First-principles data

LAK on r2SCAN geometries predicts that Ti-doped GaAs (F-43m, 6.9×10²⁰ cm⁻³, 3.12% of Ga sites substituted) (ordered doping, neutral -42m-symmetry centers, lattice parameters constrained to undoped r2SCAN values, excluding spin-orbit coupling) (remark: not checked against measurements; another form is close in energy, and other methods may prefer it) has a computed ε̄_d(maj) − EV of the in-gap Ti d level, majority spin of 0.48 eV, a computed bottom edge of the Ti d level (majority spin) in the gap relative to the VBM of 0.43 eV, a computed top of the majority-spin Ti d level in the gap above the valence band edge of 0.51 eV, an occupation of the Ti d level in the gap, majority spin of 100 % and a Ti-projected weight of the spin-majority Ti d gap state of 80 %.